Simulation summary

tetragonal Ba2FePbS6 in P4/mmm, no. 123; r2SCAN; net magnetic moment μ: 0.40 Bohr magnetons per atom
monoclinic HfS4Sn in C2/m, no. 12, ε_biax = +3% in the (100) plane; sX-LDA; calculated smallest direct gap: 0.781 eV
rhombohedral Ga8Pt6Si in R-3, no. 148; SCAN+rVV10 (remark: doubtful: it includes the strain energy of another functional's geometry); formation energy: -0.70 eV/atom
tetragonal BiCuLi2S4 in I-42m, no. 121; HSE06 (remark: doubtful: it includes the strain energy of another functional's geometry); formation energy: -0.59 eV/atom
monoclinic AgSeTeY in P2/m, no. 10; SCAN+rVV10; volume: 26.3 Å³/atom
Mg2Zn3S2Te3 in R3m, -2% uniaxial strain along [1-100]; PBEsol; conduction-band effective mass: 0.17 mₑ
cubic F6HgRb2 in Fm-3m, no. 225; LDA; formation energy: -1.95 eV/atom
tetragonal CoPdPtSi3 in P4mm, no. 99, 20 GPa; rSCAN; N(E) within ~0.2 eV of E_F: 0.414 states/eV per atom
orthorhombic BF5Sr in Pmn21, no. 31; HSE06+BSE; ground-state direct-exciton binding energy: 2.100 eV; E_opt (first bright exciton): 8.089 eV; photon energy at which the absorption coefficient reaches 10 μm⁻¹: 7.902 eV; reflectivity at 589 nm: 4.113 %; real refractive index (589 nm): 1.509; real refractive index (193 nm): 1.661
NbWRu2Rh2 in Imm2; SevenNet-l3i5 (machine-learned potential) (remark: doubtful: this method may have relaxed the cell to another structure than the given one); formation energy: -0.06 eV/atom
Sc3CoPt2 in P4/mmm, -0.75% biaxial strain in the (001) plane; PBEsol; length of lattice vector a: 3.199 angstrom; unit-cell parameter c: 9.612 angstrom; crystal density: 9.860 g cm⁻³; mean NN distance: 2.756 angstrom; minimum distance from Sc to its nearest neighbors: 2.717 angstrom; longest Sc–X distance (X = first-shell neighbor): 3.301 angstrom
HfS6Sn2, atomically thin sheet, ε_biax = +4.8% in plane; PBEsol; electron affinity χ: 5.84 eV
ReF6 in P-31m; B1WC; net magnetic moment μ: 0.14 Bohr magnetons per atom
tetragonal ordered Zn0.25Cd0.75S in I-42m, no. 121; HSE06; calculated smallest direct gap: 2.322 eV
triclinic CaO10SrTi4 in P1, no. 1, (100) plane strained biaxially by -3%, remaining dimensions unchanged; WC (remark: doubtful); hole eff. mass (directional harmonic avg.): 3.008 mₑ
Cs2TeCl2Br4 in I4/mmm; PBEsol; formation energy: -1.30 eV/atom
hexagonal AgZnZr in P-62m, no. 189; PET-MAD-S 1.6 (machine-learned potential); Voigt–Reuss–Hill shear modulus: 33.76 GPa; Hill-averaged Young's modulus: 91.83 GPa; C11: 147.4 GPa; C12: 76.06 GPa; C13: 99.52 GPa; C33: 141.6 GPa
orthorhombic GaNaTe2 in Cccm, no. 66; PBEsol; calculated smallest direct gap: 0.421 eV
triclinic Al2C6Cl10N2S4 in P-1, no. 2, under uniaxial strain of +1% in the [001] direction; HSE06+D3; calculated smallest direct gap: 1.521 eV
GaB3NP3 in Pm; LDA (remark: doubtful: it includes the strain energy of another functional's geometry); formation energy: -0.11 eV/atom
orthorhombic Ba2Lu2O5 in Ima2, no. 46; r2SCAN; formation energy: -3.41 eV/atom
monoclinic Ag2AuPdSn6 in P2, no. 3, +1.6% strain along [100], no Poisson relaxation; PET-OMat-S (machine-learned potential) (remark: doubtful: it relaxed to a cell whose proportions differ from the given one's by over 8%); strain energy: 1.273 meV per atom; applied uniaxial stress (σ > 0 for tension): 1.055 GPa
cubic CsN2V in Fd-3m, no. 227, +1% strain along [110], no Poisson relaxation; PET-OMat-S+D3(BJ) (machine-learned potential); strain energy: 0.966 meV per atom; applied uniaxial stress (σ > 0 for tension): 1.706 GPa
orthorhombic Hg2MgTe4Zn in Pmm2, no. 25; HSE06; crystal density: 6.251 g cm⁻³; mean NN distance: 2.739 angstrom; length of lattice vector a: 4.548 angstrom; b: 9.125 angstrom; unit-cell parameter c: 6.410 angstrom; average of the 4 shortest interatomic distances from the Hg site: 2.834 angstrom